First-principles data

Mg$_2$Y$_6$C [C2/m, no. 12]; LDA (remark: doubtful: it includes the strain energy of another functional's geometry); enthalpy of formation -0.13 eV per atom